Calculated properties

At the DFT-PBEsol level, Al1 B3 N4 [P-4m2, No. 115] (+3% strain along the [110] axis, no transverse cell relaxation) shows a theoretical Eg of 3.01 eV. At the rev-vdW-DF2 level, S3 Se1 Sn1 Ti1 [Pm, No. 6] shows a near-Fermi-level density of states (DOS, window half-width ≈ 0.2 eV) of 0.245 states/eV per atom. According to DFT-r2SCAN, CaF2-type CoSi2 (+1% isotropic strain within the (111) plane) has a unit cell dimension a of 5.338 Å, a volumetric mass density of 5.027 g/cm^3, a mean nearest-neighbour (NN) spacing of 2.300 Å, a shortest Co–X distance (X in the first shell) of 2.300 Å, a maximum first-shell Co–neighbour separation r_max of 2.315 Å and an out-of-plane strain ε⊥ for the (111) orientation of -0.690 %. As measured, unstrained CoSi2 (cubic, Fm-3m) has a = 5.364 Å and a density of 4.94 g/cm³ (theoretical density). At the DFT-r2SCAN level, Co3Ni [Pm-3m] (at 6 GPa) (remark: doubtful) shows an avg. Fermi velocity vF of 3.743 10⁵ m/s.